First-principles data

DFT-r2SCAN run on Mg4ScPS4 (space group I4/m, #87) finished: average volume per atom = 18.1 Å3/atom